| crystal | system | theory | remark | C_Q (e²qQ/h) of ⁷¹Ga [MHz] |
|---|---|---|---|---|
| a-InGaZnO₄ (low density, 5.53 g/cc) | Ga atom (bonded to 5 O at 1.87 to 2.06 Å), defect-free, quenched sample 1 | r2SCAN with semicore states | such values missed their lab check; a learned potential made the glass; the sign means little, as η is near 1 | 18.3 |
| amorphous 3:2:1 indium-gallium-zinc oxide | Ga atom (bonded to 4 O; 2.60 Å from the defect) at an O vacancy (charge +2; the missing O was bonded to 2 In and 1 Ga; nearest metals In at 2.0 Å, In at 2.4 Å, Ga at 2.6 Å, Ga at 3.0 Å and Ga at 3.4 Å) | HSE06 on r2SCAN geometries | such values missed their lab check; a learned potential made the glass | 23.2 |